| crystal | symmetry | system | functional | remark | result |
|---|---|---|---|---|---|
| CdMnGeO4 | No. 74 | +1.2% isotropic strain within the (001) plane | MACE-MPA-0 (machine-learned potential) | - | E_strained − E_unstrained 1.603 meV/atom; direction-averaged in-plane stress σip (positive for tension) 1.683 GPa |
| CuSnZn2O4 | No. 12 | -0.75% isotropic strain within the (001) plane | PET-OMat-S (machine-learned potential) | - | E_strained − E_unstrained 0.640 meV/atom; direction-averaged in-plane stress σip (positive for tension) -1.025 GPa |
| rock-salt ZnO | - | -2% isotropic strain within the (111) plane | LDA | - | E_strained − E_unstrained 8.398 meV/atom; direction-averaged in-plane stress σip (positive for tension) -7.119 GPa |
| CuGaW2O8 | No. 3 | +1.5% isotropic strain within the (001) plane | PET-MAD-S 1.6+D3(BJ) (machine-learned potential) | - | E_strained − E_unstrained 3.282 meV/atom; direction-averaged in-plane stress σip (positive for tension) 3.199 GPa |
| ordered Ga0.2Al0.8As | No. 160 | +2.4% isotropic strain within the (0001) plane | PET-MAD-S 1.6 (machine-learned potential) | - | E_strained − E_unstrained 12.37 meV/atom; direction-averaged in-plane stress σip (positive for tension) 3.458 GPa |
| CaLa2FeO6 | R-3 | +1% uniaxial strain along [0001] | PET-OMat-S (machine-learned potential) | - | E_strained − E_unstrained 0.638 meV/atom; σ (uniaxial, tension positive) 1.501 GPa |
| hexagonal La2O3 | No. 164 | +1% isotropic strain within the (0001) plane | SevenNet-0 (machine-learned potential) | - | E_strained − E_unstrained 2.007 meV/atom; direction-averaged in-plane stress σip (positive for tension) 1.914 GPa |
| TiSiO4 | No. 65 | +0.8% isotropic strain within the (010) plane | PET-OMat-S (machine-learned potential) | - | E_strained − E_unstrained 2.691 meV/atom; direction-averaged in-plane stress σip (positive for tension) 5.654 GPa |
| Ba2SnTiO6 | No. 123 | ε_[100] = +1%, uniaxial | PBE | - | E_strained − E_unstrained 0.821 meV/atom; σ (uniaxial, tension positive) 2.037 GPa |
| ordered MnSe0.5Te0.5 | No. 21 | ε_[001] = -2%, uniaxial | MACE-MPA-0+D3(BJ) (machine-learned potential) | doubtful | E_strained − E_unstrained 0.958 meV/atom; σ (uniaxial, tension positive) -0.541 GPa |
| MgAg2In | No. 225 | ε_[111] = -3%, uniaxial | PET-MAD-S 1.6 (machine-learned potential) | - | E_strained − E_unstrained 7.234 meV/atom; σ (uniaxial, tension positive) -4.319 GPa |
| ordered Hf1.5Ti0.5NbN3 | No. 12 | +3% [001] uniaxial strain, lateral dimensions fixed | PET-OMat-S (machine-learned potential) | - | E_strained − E_unstrained 12.12 meV/atom; σ (uniaxial, tension positive) 11.14 GPa |
| ordered In0.5Ga0.5AlSe3 | No. 146 | +2.4% isotropic strain within the (0001) plane | PBEsol | - | E_strained − E_unstrained 10.91 meV/atom; direction-averaged in-plane stress σip (positive for tension) 3.264 GPa |
| SnSi5 | No. 44 | -2% isotropic strain within the (001) plane | GFN1-xTB (tight binding) | - | E_strained − E_unstrained 7.170 meV/atom; direction-averaged in-plane stress σip (positive for tension) -2.477 GPa |
| Sc2YInO6 | No. 146 | +1% isotropic strain within the (0001) plane | PET-OMAD-S (machine-learned potential) | - | E_strained − E_unstrained 2.327 meV/atom; direction-averaged in-plane stress σip (positive for tension) 3.057 GPa |
| ordered Al0.625Ga0.375N | No. 81 | -2.4% isotropic strain within the (100) plane | PBE+D4 | - | E_strained − E_unstrained 11.21 meV/atom; direction-averaged in-plane stress σip (positive for tension) -7.165 GPa |
| MoReS3Se | - | two-dimensional (2D) nanosheet, +0.5% in-plane biaxial strain | MACE-MPA-0 (machine-learned potential) | - | E_strained − E_unstrained 0.913 meV/atom; mean in-plane 2D stress (positive = tensile) 0.957 N/m |
| Zr3Ti3Hg2 | R32 | +2% biaxial strain in the (10-10) plane | PET-OMat-S (machine-learned potential) | - | E_strained − E_unstrained 9.327 meV/atom; direction-averaged in-plane stress σip (positive for tension) 3.601 GPa |
| In3GaP4 | R3m | +3% uniaxial strain along [0001], other dimensions held | MACE-MPA-0 (machine-learned potential) | - | E_strained − E_unstrained 8.568 meV/atom; σ (uniaxial, tension positive) 3.534 GPa |
| RuCo2NiSi8 | C2/m | -0.5% biaxial strain in the (010) plane | PBE | - | E_strained − E_unstrained 0.513 meV/atom; direction-averaged in-plane stress σip (positive for tension) -1.245 GPa |
| CaB6 | No. 221 | ε_[001] = -2.25%, uniaxial | AM05 | - | E_strained − E_unstrained 8.546 meV/atom; σ (uniaxial, tension positive) -10.56 GPa |
| rock-salt AgCl | Fm-3m | +4.5% shear strain between [001] and [110] | MACE-MPA-0+D3(BJ) (machine-learned potential) | - | E_strained − E_unstrained 0.568 meV/atom; shearing stress 0.193 GPa |
| HfZr2TiO8 | Cm | -2.4% uniaxial strain along [100] | SevenNet-0 (machine-learned potential) | - | E_strained − E_unstrained 2.591 meV/atom; σ (uniaxial, tension positive) -2.424 GPa |
| ZnIn6GeN8 | No. 156 | shear strain of +1.12% between the [1-100] and [0001] directions | GFN1-xTB (tight binding) | - | E_strained − E_unstrained 0.145 meV/atom; shearing stress 0.254 GPa |
| ordered Si0.5Ge0.5 | No. 44 | +2% isotropic strain within the (001) plane | PBE | - | E_strained − E_unstrained 9.362 meV/atom; direction-averaged in-plane stress σip (positive for tension) 3.302 GPa |
| ordered Hf0.5Zr0.5SnS4 | No. 12 | +1% [010] uniaxial strain, lateral dimensions fixed | MACE-MPA-0+D3(BJ) (machine-learned potential) | - | E_strained − E_unstrained 0.764 meV/atom; σ (uniaxial, tension positive) 1.044 GPa |
| ordered Ga0.75Al0.25N | No. 8 | +1% isotropic strain within the (100) plane | PET-MAD-S 1.6 (machine-learned potential) | - | E_strained − E_unstrained 3.085 meV/atom; direction-averaged in-plane stress σip (positive for tension) 4.326 GPa |
| InGa7Te3Se5 | P3m1 | +3.38% shear strain between [11-20] and [0001] | PET-MAD-S 1.6+D3(BJ) (machine-learned potential) | - | E_strained − E_unstrained 0.829 meV/atom; shearing stress 0.286 GPa |
| Pb6S3SeTe2 | C2/m | +0.8% uniaxial strain along [100] | PET-OMAD-S (machine-learned potential) | - | E_strained − E_unstrained 0.165 meV/atom; σ (uniaxial, tension positive) 0.220 GPa |
| H12CuSnN2O6 | No. 2 | +3% isotropic strain within the (100) plane | PET-OMat-S+D3(BJ) (machine-learned potential) | - | E_strained − E_unstrained 3.095 meV/atom; direction-averaged in-plane stress σip (positive for tension) 1.926 GPa |
| Ge7C | No. 156 | shear strain of +4.5% between the [0001] and [1-100] directions | MACE-MPA-0 (machine-learned potential) | - | E_strained − E_unstrained 3.906 meV/atom; shearing stress 1.340 GPa |
| HfTa2C3 | No. 71 | -1% isotropic strain within the (001) plane | PET-OMAD-S (machine-learned potential) | - | E_strained − E_unstrained 3.897 meV/atom; direction-averaged in-plane stress σip (positive for tension) -5.600 GPa |